Simulation summary

| Formula | Symmetry | Theory | Result |
|---|---|---|---|
| Fr2CuAgO4 | Amm2 | r²SCAN | mean distance from Ag to its 4 nearest neighbours 1.994 Å |
| Cu₃AgBr₄Cl₄ | C2/m, monoclinic | rVV10 | mean distance from Ag to its 4 nearest neighbours 2.597 Å; mean distance from Cu to its 4 nearest neighbours 2.379 Å |